First-principles data

crystal & symmetry & case & method & remark & result \\
\hline
MgAl2CGe & P3m1 & - & WC & - & mean density of states in a window of roughly ±0.2 eV centred on E_F 0.165 states/eV per atom \\
Cd1 Sb1 Te3 & C2/m & - & PBE+D3(BJ) & doubtful & mean density of states in a window of roughly ±0.2 eV centred on E_F 0.200 states/eV per atom \\
ordered W0.5Mo0.5N & P-3m1 & +3% (0001) biaxial strain & DFT (LDA) & - & mean density of states in a window of roughly ±0.2 eV centred on E_F 0.460 states/eV per atom; mean Fermi velocity ⟨v_F⟩ 6.837 10⁵ m/s \\
C1 Hf2 S2 & I4/mmm & - & rVV10 & - & mean density of states in a window of roughly ±0.2 eV centred on E_F 0.117 states/eV per atom \\